Simulation summary

formula	symmetry	system	theory	remark	volumetric strain based on volume per atom [%]
rhombohedral Ba₃W₂O₉ (barium tungsten oxide)	#167	Sc atom occupying a Ba lattice site (Sc_Ba), 1 in every 6 substituted	HSE06	-	1.185
TeSeO4	Cc	Ti substituting for Se, 1 in 4	HSE06	doubtful: two programs disagree under PBEsol	-0.733